Computed values

## Y7IrBr12 (R-3)
r²SCAN+rVV10 results
EFG Vzz (Ir): -1.21 ×10²¹ V/m²
iridium electric field gradient (EFG) asymmetry parameter: 0.00
magnitude of e²qQ/h at the Ir site: 23.9 MHz
highest Ir NQR frequency: 12.0 MHz

## MnCu5In2 (P4/mmm, No. 123)
r²SCAN with spin–orbit coupling results
orbital moment μL of Mn for spins parallel to the c axis: 0.012 Bohr magnetons
orbital moment μL of Mn for spins parallel to the a axis: 0.009 Bohr magnetons

## Ba8Bi4H2O (I4/mmm)
r²SCAN with spin–orbit coupling results
remark: The undoped crystal's own electrons and holes change the coefficient by 10 μV/K or more up to 10¹⁸ per cm³ at 600 K and up to 10¹⁹ at 900 K, and the second set's often at heavier doping and lower temperature too. Those values hang on the gap, and on giving electrons and holes the same relaxation time. r2SCAN usually makes a gap too narrow
intrinsic thermopower at 300 K: -5 uV/K

## Mn2WO5 (C2/c, No. 15)
r²SCAN with spin–orbit coupling results
MCA constant: 0.068 MJ/m³
magnetocrystalline energy: 0.020 meV per magnetic atom

## VRh6Ir (P4/mmm, No. 123), 193Ir Mössbauer effect
r²SCAN results
Ir quadrupole splitting: 0.68 mm/s
EFG Vzz (Ir): 4.42 ×10²¹ V/m²
iridium electric field gradient (EFG) asymmetry parameter: 0.00

## ZrVS4 (C2/m, No. 12)
r²SCAN with spin–orbit coupling results
MCA constant: 0.24 MJ/m³
magnetocrystalline energy: 0.18 meV per magnetic atom

## FeTi3S6 (R-3, No. 148)
HSE results
calculated band gap: 0.10 eV

## Rb3PaPu2Se6 (C2/m, No. 12)
r²SCAN+rVV10 results
average Rb Bader charge: 0.79 e
average Pa Bader charge: 2.08 e
average Pu Bader charge: 1.63 e
average Se Bader charge: -1.28 e

## V6Au (R-3, No. 148)
r²SCAN results
EFG Vzz (Au): 3.73 ×10²¹ V/m²
gold electric field gradient (EFG) asymmetry parameter: 0.00

## Co5Si (C2/m, No. 12)
r²SCAN with spin–orbit coupling results
MCA constant: 0.49 MJ/m³
magnetocrystalline energy: 0.040 meV per magnetic atom
anisotropy field: 0.82 T
hardness parameter κ: 0.52
upper bound on (BH)_max: 454 kJ/m³

## Bi2GeO5 (C2/c), holes
r²SCAN with spin–orbit coupling results
remark: The holes are so heavy that they may hop rather than move in bands, which the calculation assumes
largest ratio of power factor to scattering time at 300 K: 12 ×10¹⁰ W/(m K² s)
largest ratio of power factor to scattering time at 600 K: 13 ×10¹⁰ W/(m K² s)
largest ratio of power factor to scattering time at 900 K: 14 ×10¹⁰ W/(m K² s)

## Pd3Pt3Au2 (C2/m, No. 12)
r²SCAN results
EFG Vzz (Au): -2.04 ×10²¹ V/m²
gold electric field gradient (EFG) asymmetry parameter: 0.14
magnitude of e²qQ/h at the Au site: 26.9 MHz
highest Au NQR frequency: 13.5 MHz